DFT results

Crystal; Space group; Case; Theory; Remark; Result
tetragonal ordered AgCd0.5Zn0.5; P4/mmm; neutral V_Zn; r²SCAN+rVV10; -; change of the net moment by a vacancy 0.00 μB
TbSbTe3; R3m; (01-18) surface; r²SCAN+rVV10; -; surface energy 0.47 J/m²
tetragonal In2ZnAg2S5; I-42d; -; r2SCAN; -; bulk modulus 63 GPa
tetragonal Ag3Mg2; I4/mmm; -; r²SCAN+rVV10; -; formation energy -0.15 eV per atom
tetragonal Zn3Ni4Fe; P4/mmm; -; r2SCAN; -; volume 11.5 Å³ per atom
tetragonal Al8Cr4Ho; I4/mmm; -; r2SCAN; 4f moments left out; magnetic moment 0.00 μB per atom
triclinic ReAl8Cd15Ag8O32; P1; -; r2SCAN; -; volume 14.2 Å³ per atom
monoclinic Nb4CrIn3Bi8O28; P2/m; -; a learned potential, on a structure that the potential relaxed and DFT didn't; -; "volume by a learned potential, on a structure that it relaxed and DFT didn't 13.44 Å³ per atom; formation energy by a learned potential, on a structure that it relaxed and DFT didn't -1.896 eV per atom; energy above rivals by a learned potential, on a structure that it relaxed and DFT didn't 55 meV per atom"
orthorhombic CdPtSc (010) surface; Cmcm; -; r2SCAN; -; surface energy 1.21 J/m²
orthorhombic Ir2Mo; Pnma; -; r2SCAN; -; "root-mean-square Fermi velocity 4.53 10⁵ m/s; plasma frequency along a 4.44 eV; plasma frequency along b 3.31 eV; plasma frequency along c 3.57 eV"
HgCo15(CO3)16; R-3; -; r²SCAN+U; -; magnetic moment 0.04 μB per atom
orthorhombic Ga2MgGeN4; Pmn2_1; Mg_Ga; r²SCAN, against HSE06's band edges; -; "defect's acceptor level, above the valence-band top 0.62 eV; defect's deepest level, from the nearer band edge 0.62 eV"
trigonal PdO2; P-3m1; -; r2SCAN; -; volume 11.8 Å³ per atom
tetragonal GaMg3Ba; I4mm; -; r2SCAN; -; magnetic moment 0.00 μB per atom
cubic Zn3Ir4Si; Im-3m; -; r2SCAN; -; volume 13.3 Å³ per atom
orthorhombic SnCdCu2Te2Se2; Fmm2; -; r²SCAN with spin-orbit coupling; -; band gap by r2SCAN with spin-orbit coupling 0.00 eV